Calculations on Na5CuO2Te (P4/mmm, No. 123) (+1.2% shear strain between [100] and [001]) with HSE06+BSE yield a binding energy Eb of the lowest-energy direct exciton of 1.676 eV.
With TM, we obtain for Ir3WO8 (Immm, No. 71) (remark: doubtful: it includes the strain energy of another functional's geometry) an E_f of -1.09 eV per atom.
Calculations on mercuric bromide (Cmc2_1, No. 36) (at 1.5 GPa) with r2SCAN+D3(BJ) yield a softest optical mode frequency at q = 0 (negative if unstable) of 18.73 cm⁻¹.
With vdW-DF2, we obtain for Hg2Pt2Ga (P4/mbm) (remark: doubtful: it includes the strain energy of another functional's geometry) a relative total energy (Immm phase taken as zero) of 80.49 meV atom⁻¹.